DFT results

CHOH adsorbed on Mo(110) precovered with 10.7 F per nm², 1.12 nm² cell by rev-vdW-DF2 (remark: the layer rearranges into a higher form than its reference, and a lower one may exist; the layer has a lower arrangement that the search missed) → shortest C–Mo bond length between adsorbate and surface 2.13 Å, shortest O–Mo bond length between adsorbate and surface 2.22 Å, d_C–H of the adsorbed species 1.10 Å, d_C–O of the adsorbed species 1.56 Å, d_O–H of the adsorbed species 0.98 Å